DFT results

| Compound | Symmetry | System | Method | Result |
|---|---|---|---|---|
| antifluorite Li2S | Fm-3m | +3% shear strain between [110] and [001] | PBEsol on HSE06 bands with spin–orbit coupling | electron mobility at 300 K (mean over directions) 127.0 cm²/(V s) |
| L12 AuPd$_{3}$ | - | - | DFT-PBEsol | density 14.18 g/cm³; mean distance to the nearest neighbour 2.775 Å; lattice constant a 3.925 Å; mean distance from the Pd site to its 12 nearest neighbours 2.775 Å |
| tetragonal Hf$_{2}$MoNbN$_{4}$ | No. 119 | - | r2SCAN+rVV10+SOC | density of states within about 0.2 eV of the Fermi level 0.517 states/eV per atom |
| cubic WRu$_{2}$Pt | No. 225 | - | DFT-PBEsol | lowest optical phonon at the zone centre (negative if imaginary) 112.2 cm⁻¹ |